Calculated properties

Q: What does HSE06 on r2SCAN geometries give for an O atom (bonded to 1 Ga and 2 Zn; 2.49 Å from the defect) at an O vacancy holding one H (charge -1; as H on metal; the missing O was bonded to 2 Ga and 1 Zn; nearest metals Ga at 1.9 Å, Zn at 1.9 Å, Ga at 2.4 Å, Zn at 3.2 Å and Ga at 3.3 Å) in a-Ga-Zn-O (cation ratio Ga:Zn = 1:1) (remark: such values missed their lab check; a learned potential made the glass; metals trap two of the electrons, and in HSE06 such forms are almost never as stable as charge +1)?
A: The quadrupole coupling C_Q of ¹⁷O is -4.14 MHz.